We ran harmonic transition-state theory on optB88-vdW//rev-vdW-DF2 on CHNH* → CNH* + H* on the Al-terminated Ni2Al3(10-11) surface (remark: the same calculation in rev-vdW-DF2 missed its lab check on barriers) and found that its log10 of the forward rate coefficient in s⁻¹ at 200 °C is -6.6, its log10 of the forward rate coefficient in s⁻¹ at 300 °C is -3.0, its log10 of the forward rate coefficient in s⁻¹ at 400 °C is -0.5 and its log10 k_b (s⁻¹ per site, unit coverages) at 300 °C is 2.7.